compound & space group & case & functional & remark & result \\
\hline
Mg$_{2}$TiGeN$_{4}$ & Pmn2$_{1}$ & - & HSE & - & harmonic average of the effective mass of holes over crystal directions 1.374 m_0 \\
BaIrIn$_{2}$ & Cmcm & (001)-oriented surface, t$_{film}$ = 12.1 Å & WC & - & electronic density of states near the Fermi level (within about 0.2 eV) 0.591 states/eV per atom \\
ordered AgAl$_{0.25}$Ga$_{0.75}$Se$_{2}$ & P1 & - & DFT-LDA & - & harmonic average of the effective mass of holes over crystal directions 0.209 m_0 \\
ordered Sc$_{0.375}$Ga$_{0.375}$Al$_{0.25}$N & C2/m & O dopant on a N site (site 2 of 5), on 1 of 24 sublattice sites & GGA-PBEsol & - & calculated max. energy gap near E$_{F}$ 1.791 eV; calculated energy separation between the highest filled and lowest empty states 0.000 eV \\
TaPdNiTe$_{3}$ & P2$_{1}$/m & 2D form, 2 ML & HSE06+D3(BJ) & - & electronic density of states near the Fermi level (within about 0.2 eV) 0.210 states/eV per atom \\
Zr$_{2}$N$_{2}$O & I4/mmm & (101)-oriented surface, t$_{film}$ = 11.3 Å & HSE & - & specific surface energy 1.0 J/m^2 \\
IrBi3O7 & Cmcm & N substituting for O (site 2 of 4), 1 in 28 & r²SCAN & - & electronic density of states near the Fermi level (within about 0.4 eV) 0.274 states/eV per atom \\
ordered InAs$_{0.5}$Sb$_{0.5}$ & P4/nmm & N dopant on an As site, on 1 of 8 sublattice sites & PET-MAD-S 1.6 (machine-learned potential) & - & ΔE$_{sub}$ 2.1 eV \\
La$_{2}$LuScO$_{6}$ & P3m1 & - & r²SCAN & - & volume per atom 14 Å³/atom \\
ordered W$_{0.875}$Mo$_{0.125}$ & R$\bar{3}$m & neutral N in an interstitial position, simulation box of 32 atoms & r²SCAN & - & maximum host-atom displacement Δr$_{max}$ 0.336 angstrom \\
Sc3Ru3Ge2Si & P-62m & neutral Sc vacancy, 27-atom cell & GGA-PBEsol & - & electronic density of states near the Fermi level (within about 0.4 eV) 0.460 states/eV per atom \\
Sr$_{5}$MgIn$_{4}$ & P4/mmm & (110)-oriented surface, t$_{film}$ = 8.6 Å & GGA-PBEsol & - & work function 3.2 eV \\
AlSb & P4$_{2}$/mnm & (100)-oriented surface, t$_{film}$ = 7.5 Å & r²SCAN & - & specific surface energy 0.2 J/m^2 \\
chalcopyrite MgSiAs$_{2}$ & - & Mo dopant on a Mg site, on 1 of 10 sublattice sites & HSE & - & lattice parameter along the a axis 5.862 angstrom; c-axis lattice parameter 10.86 angstrom; ⟨d$_{NN}$⟩ (dopant site, 4-fold coordination) 2.473 angstrom; relative change in volume per atom -0.430 % \\
TaW3MoN5 & P3m1 & - & HSE & - & electronic density of states near the Fermi level (within about 0.4 eV) 0.372 states/eV per atom \\
ordered In$_{0.5}$Ga$_{0.5}$P & R$\bar{3}$m & neutral In-site vacancy, simulation box of 32 atoms & BEEF-vdW & doubtful: the moment doesn't fit the electron count, so bands are partly filled on this k-mesh & total spin moment per cell 0.557 μB; maximum local spin moment 0.057 μB \\
HfSn$_{4}$S$_{9}$Se & Cm & 2D form, 2 ML & r2SCAN+D3(BJ)-ATM & - & cleavage energy 0.2 J/m^2 \\
YTe$_{2}$ & - & slab model of the (100) surface, roughly 11 Å in thickness, outermost Te sites occupied by S & r²SCAN & - & work function 6.0 eV \\
ZrCu$_{2}$Zn & Fm$\bar{3}$m & (110)-oriented surface, t$_{film}$ = 8.7 Å & GGA-PBEsol & - & electronic density of states near the Fermi level (within about 0.2 eV) 0.448 states/eV per atom \\
Ba$_{2}$TaRuO$_{6}$ & Fm$\bar{3}$m & - & r²SCAN & - & lattice parameter along the a axis 8.107 angstrom \\
Y3AlC & Pm-3m & Hg substituting for Al, 1 in 8 & optB86b-vdW & - & calculated energy separation between the highest filled and lowest empty states 0.000 eV \\
Mg2LaZn2 & I4/mmm & (100) surface, 6.5 Å film & GGA-PBEsol & - & specific surface energy 1.0 J/m^2 \\
BeAl$_{2}$Te$_{4}$ & I$\bar{4}$ & neutral Be-site vacancy, simulation box of 35 atoms & r²SCAN & - & average outward breathing displacement of the defect's nearest neighbours 0.002 angstrom; maximum host-atom displacement Δr$_{max}$ 0.082 angstrom \\
GeSiC & I4$_{1}$md & (110)-oriented surface, t$_{film}$ = 3.6 Å & GGA-PBEsol & - & ionization potential (IP) 4.5 eV \\